Computed values

| formula | method | result |
|---|---|---|
| Pd/Pd(100) at 450 K and 0.02 ML/s | VASP (PBE) | diffusion barrier on the terrace 0.737 eV; decimal logarithm of the island density per square centimetre 12.18; uncovered fraction of the seed surface after depositing 1 ML 25.9 %; fraction of atoms that exchange places with seed atoms 0.0 % |
| 0.5-micrometre layer of InP containing 1 × 10¹⁵ dopant atoms per cubic centimetre | PBEsol | formation energy relative to the binaries 0.0 meV per atom |